First-principles data

Task: estimate the DFT-HSE06 result for Pb₂SnCdTe₄ (lead tin cadmium telluride) in No. 166.
Answer: theoretical bandgap energy 0.6 eV